Calculated properties

Pd3Cd (Pm-3m) by WC → bulk modulus 165 GPa
Al5NiCo2 (No. 166) by MACE-MPA-0 (machine-learned potential) → bulk modulus 125 GPa
SnCo4Sc5 (No. 123) by DFT-LDA → bulk modulus 122 GPa
RhNiAl (P3m1) by GGA-PBEsol → bulk modulus 180 GPa
OsBaF6 (No. 148) by GGA-PBEsol → bulk modulus 32 GPa
AlFeRuTi (No. 216) by PET-OMat-S (machine-learned potential) → bulk modulus 181 GPa
ordered Ge0.625Si0.375 (No. 115) by GGA-PBEsol → bulk modulus 79 GPa
MnFe8Ru3Pd4 (P4mm) by MACE-MPA-0 (machine-learned potential) → bulk modulus 151 GPa
SnPt2Ba5 (No. 140) by SevenNet-l3i5 (machine-learned potential) → bulk modulus 29 GPa
Pb7S2SeTe4 (No. 160) by SevenNet-l3i5 (machine-learned potential) → bulk modulus 42 GPa
Sc4PtNi2Ga (R-3m) by r²SCAN → bulk modulus 116 GPa
CdHgMgSe3 (No. 156) by PET-OMAD-S (machine-learned potential) → bulk modulus 49 GPa